DFT results

CoCaB4 (space group Cmmm, orthorhombic) by DFT (PBEsol) => 300 K nanowire resistivity for a square cross section 8 nm on a side 34.5 micro-ohm cm
Ba3Al2Si2 (space group Immm) by DFT (PBEsol) => 300 K nanowire resistivity for a square cross section 8 nm on a side 56.2 micro-ohm cm
LiTc3Pd2 (space group P-6m2) by DFT (PBEsol) => 300 K nanowire resistivity for a square cross section 8 nm on a side 23.2 micro-ohm cm
Be2Pt2YC (space group I4/mmm, tetragonal) by DFT (PBEsol) => 300 K nanowire resistivity for a square cross section 8 nm on a side 19.7 micro-ohm cm
SnAgZr (space group P63mc, hexagonal) by DFT (PBEsol) => 300 K nanowire resistivity for a square cross section 8 nm on a side 37.4 micro-ohm cm
Sn4AgCuNi2 (space group P-3m1, trigonal) by DFT (PBEsol) => 300 K nanowire resistivity for a square cross section 8 nm on a side 16.4 micro-ohm cm
BeNbB (space group P63/mmc, hexagonal) by DFT (PBEsol) => 300 K nanowire resistivity for a square cross section 8 nm on a side 40.3 micro-ohm cm
PdBe4Zn (space group F-43m) by DFT (PBEsol) => 300 K nanowire resistivity for a square cross section 8 nm on a side 37.4 micro-ohm cm